Within r²SCAN+U, Mg<sub>30</sub>ZnCrO<sub>32</sub> [P4/mmm, No. 123] is found to have a magnetic moment on the chromium atom of 3.16 μB.
Rb<sub>3</sub>MnNp<sub>2</sub>Te<sub>6</sub> [C2/m, No. 12] was studied in r²SCAN+rVV10, where its magnetic moment on the manganese atom equals 4.52 μB and its magnetic moment on the neptunium atom equals 3.68 μB.
Fr3Mn2I8 [R-3m] was studied in r²SCAN+U+rVV10, where its magnetic moment on the manganese atom equals 4.39 μB.
Co<sub>6</sub>BP [C2, No. 5] was studied in DFT (r2SCAN), where its magnetic moment on the boron atom equals -0.09 μB.
Within r²SCAN+U, CsInNpF<sub>6</sub> [P312, No. 149] is found to have a magnetic moment on the neptunium atom of 2.58 μB.
Within r²SCAN+rVV10, Tl<sub>2</sub>PbNpCl<sub>8</sub> [P2/m, No. 10] is found to have a magnetic moment on the neptunium atom of 2.85 μB.
Within DFT (r2SCAN), Na3PbCe2S6 [No. 12] is found to have a magnetic moment on the cerium atom of 0.56 μB.
Within DFT (r2SCAN), K<sub>2</sub>BaZn<sub>3</sub>F<sub>12</sub> [R-3m, No. 166] is found to have a magnetic moment on the zinc atom of 0.22 μB.
Within r²SCAN+U+rVV10, Tl<sub>3</sub>MnIn<sub>3</sub>Cl<sub>8</sub> [R-3m, No. 166] is found to have a magnetic moment on the manganese atom of 4.52 μB.
Within DFT (r2SCAN), Ac<sub>3</sub>Cu<sub>2</sub>AmO<sub>8</sub> [P4mm, No. 99] is found to have a magnetic moment on the americium atom of 5.16 μB.
BaMnRuAs<sub>2</sub> [I-4m2, No. 119] was studied in DFT (r2SCAN), where its magnetic moment on the manganese atom equals 3.30 μB, its magnetic moment on the ruthenium atom equals -0.42 μB and its magnetic moment on the arsenic atom equals -0.09 μB.
Within DFT (r2SCAN), BaCrN<sub>3</sub> [Cmcm, No. 63] is found to have a magnetic moment on the chromium atom of 1.17 μB.
Tl<sub>6</sub>CoCl<sub>8</sub> [R-3m, No. 166] was studied in r²SCAN+U+rVV10, where its magnetic moment on the cobalt atom equals 2.70 μB.
Rb<sub>3</sub>WF<sub>7</sub> [P4/mbm, No. 127] was studied in r²SCAN+U, where its magnetic moment on the tungsten atom equals 0.91 μB.
Within r²SCAN+U, Ag2PbNpBr8 [P-1] is found to have a magnetic moment on the neptunium atom of 3.00 μB.
Within r²SCAN+rVV10, GdIrBr<sub>6</sub> [C2, No. 5] is found to have a magnetic moment on the gadolinium atom of 6.96 μB.